Calculated properties

| crystal | symmetry | theory | softest optical mode frequency at q = 0 (negative if unstable) [cm⁻¹] |
|---|---|---|---|
| SrAuSb | P-6m2 | r2SCAN | 35.86 |